Within DFT-PBEsol, hexagonal CdSe (101̄0) (7.5 Å thin film) is found to have a VBM depth below vacuum of 5.68 eV. In experiments on CdSe (wurtzite, P63mc), the ionisation energy is 6.5 eV.